Computed values

Within r²SCAN on r²SCAN+rVV10 geometries, a surface Ti atom (bonded to 5 N, and to O of the adsorbate; 0.1 Å below the adsorbate-free surface's top heavy atom) beside intact adsorbed H2O on pristine TiN (100) facet (coverage 0.86 per nm²) is found to have a Bader atomic charge q(Ti) in the electronic ground state of 1.86 e and a Bader charge on core-ionised Ti, counting the hole's positive charge of 1.49 e.